amorphous W$_{52}$Ta$_{26}$Si$_{15}$P$_{7}$ | r²SCAN (remark: a learned potential made the glass) | Young's modulus: 190.884 GPa
2H-silver cobalt oxide | r²SCAN+U | hole polaron mass: 4.6 m_e
TiU$_{2}$Rb$_{3}$Te$_{6}$ (No. 12) | HSE | theoretical band gap: 0.7 eV
ThBrCl (No. 156) | r²SCAN+rVV10 | band centre from the valence band top (filled shells, Cl 3p): -4.93 eV